DFT results

When hexagonal CdBaBO3F (P-6) is calculated with DFT-r2SCAN (remark: without LO-TO splitting), the top optical phonon is 1239 cm-1.